Simulation summary

Ni$_{4}$SiGe$_{3}$ (space group Pm, no. 6), -2.4% biaxial strain in the (100) plane, other dimensions held / DFT-PBEsol / theoretical band-gap energy: 0.00 eV
CdIn2Se4 (space group P-42m), -2.4% uniaxial strain along [100] / PBE0 / theoretical band-gap energy: 2.46 eV; vs experimental value: unstrained CdIn2Se4 (α, P-42m): band gap = 1.55 eV (indirect, photoconductivity)
RuRh (space group C2, no. 5), +1% biaxial strain in the (010) plane / revTPSS / theoretical band-gap energy: 0.00 eV
AlB$_{3}$N$_{3}$P (space group Imm2, no. 44), at 6 GPa / HSE06@PBE / theoretical band-gap energy: 1.61 eV
B1 BaTe, +3.6% uniaxial strain along [001] / hybrid DFT (HSE06) / theoretical band-gap energy: 2.00 eV
SnSi$_{3}$Ge$_{4}$ (space group P$\bar{4}$m2, no. 115) / HSE06@PBE / theoretical band-gap energy: 0.81 eV
1T-SnSe$_{2}$, -3% uniaxial strain along [1-100] / GW (G0W0@PBE) / theoretical band-gap energy: 0.63 eV; vs experimental value: unstrained SnSe2 (P-3m1): band gap = 1.02 eV
SnSe (space group Fm$\bar{3}$m, no. 225), on the lattice of BiSe / DFT-PBE / theoretical band-gap energy: 0.00 eV; vs experimental value: unstrained SnSe (phase not stated): band gap = 0.9 eV (indirect, bulk)
In$_{2}$Ga$_{2}$As$_{3}$P (space group P3m1, no. 156), +1% biaxial strain in the (10-10) plane / revPBE (remark: doubtful: so small a gap may close between the k-points) / theoretical band-gap energy: 0.02 eV
CdGeNAs (space group P3m1) / PBE0 / theoretical band-gap energy: 1.12 eV
Pd2GeSi (space group P21), +0.8% biaxial strain in the (001) plane / rev-vdW-DF2 / theoretical band-gap energy: 0.00 eV
GeSiO$_{4}$ (space group Cmmm, no. 65), +0.8% uniaxial strain along [100] / HSE06@PBE / theoretical band-gap energy: 5.00 eV